Computed values

According to PET-OMat-S (machine-learned potential), sodium chromite (space group C2/m) (+3% biaxial strain in the (001) plane) has a ΔE vs. the undeformed cell of 19.10 meV/atom and a mean in-plane stress σ∥ (positive = tensile) of 9.035 GPa.

At the GFN1-xTB (tight binding) level, W3MoS8 (space group P-6m2) (+4.5% biaxial strain in the (0001) plane) shows a ΔE vs. the undeformed cell of 44.99 meV/atom and a mean in-plane stress σ∥ (positive = tensile) of 8.723 GPa.

At the PET-OMat-S (machine-learned potential) level, hexagonal cadmium telluride (+2.25% shear strain between [0001] and [1-100]) shows a ΔE vs. the undeformed cell of 0.577 meV/atom and a shear stress τ of 0.239 GPa.

At the MACE-MPA-0 (machine-learned potential) level, GaAl2As3 (space group I-4m2) (+1% biaxial strain in the (001) plane) shows a ΔE vs. the undeformed cell of 1.354 meV/atom and a mean in-plane stress σ∥ (positive = tensile) of 0.908 GPa.

At the DFT-r2SCAN level, ScInN2 (space group R-3m) (+3% biaxial strain in the (11-20) plane) shows a ΔE vs. the undeformed cell of 27.40 meV/atom and a mean in-plane stress σ∥ (positive = tensile) of 11.69 GPa.

At the DFT-PBEsol level, delafossite copper indium oxide (space group R-3m) (+1.5% biaxial strain in the (11-20) plane) shows a ΔE vs. the undeformed cell of 5.065 meV/atom and a mean in-plane stress σ∥ (positive = tensile) of 3.932 GPa.

According to PET-OMAD-S (machine-learned potential), a sheet of NbS2 (-3% biaxial strain in its plane) has a ΔE vs. the undeformed cell of 17.99 meV/atom and an avg. in-plane σ2D (tension > 0) of -3.338 N/m.

According to vdW-DF-C09, GaAl2B3N6 (space group Cm) (+1.5% uniaxial strain along [010]) has a ΔE vs. the undeformed cell of 3.653 meV/atom and an axial stress under uniaxial loading (tensile positive) of 8.572 GPa.

According to PET-OMat-S (machine-learned potential), HfZrTi2Si8 (space group C222) (+1.2% shear strain between [100] and [001]) has a ΔE vs. the undeformed cell of 0.624 meV/atom and a shear stress τ of 1.062 GPa.

At the SevenNet-0 (machine-learned potential) level, Mg2Zn5O7 (space group Cm) (-1.2% biaxial strain in the (001) plane) shows a ΔE vs. the undeformed cell of 2.337 meV/atom and a mean in-plane stress σ∥ (positive = tensile) of -2.529 GPa.

According to MACE-MPA-0 (machine-learned potential), CeLaZn4 (space group Imm2) (+1.5% biaxial strain in the (001) plane, other dimensions held) has a ΔE vs. the undeformed cell of 3.438 meV/atom and a mean in-plane stress σ∥ (positive = tensile) of 1.642 GPa.

According to rigid-ion Morse (force field), cubic BaTiO3 (space group Pm-3m) (+2.4% biaxial strain in the (110) plane) has a ΔE vs. the undeformed cell of 15.18 meV/atom and a mean in-plane stress σ∥ (positive = tensile) of 7.612 GPa.

At the PET-OMat-S (machine-learned potential) level, TiMo2CrB4 (space group Amm2) (+2% biaxial strain in the (100) plane, other dimensions held) shows a ΔE vs. the undeformed cell of 14.46 meV/atom and a mean in-plane stress σ∥ (positive = tensile) of 11.16 GPa.

At the PET-OMat-S (machine-learned potential) level, WRuO4 (space group P-42_1m) (+3% biaxial strain in the (001) plane) shows a ΔE vs. the undeformed cell of 25.02 meV/atom and a mean in-plane stress σ∥ (positive = tensile) of 11.43 GPa.

According to MACE-MPA-0 (machine-learned potential), GeSiO4 (space group I41md) (-1% uniaxial strain along [110]) has a ΔE vs. the undeformed cell of 0.650 meV/atom and an axial stress under uniaxial loading (tensile positive) of -2.323 GPa.

At the DFT-r2SCAN level, HfWN (space group P31m) (+2.4% biaxial strain in the (11-20) plane) (remark: doubtful) shows a ΔE vs. the undeformed cell of 23.79 meV/atom.